DFT results

## TiNbN₂ (P4/mmm), -1.6% biaxial strain parallel to (001)
PET-OMAD-S (machine-learned potential) results
cell volume per atom: 9.7 A^3/atom

## Ge3Zn5O8 (Pm)
PBE results
average distance from the Ge site to its 4 nearest neighbors: 2.268 Å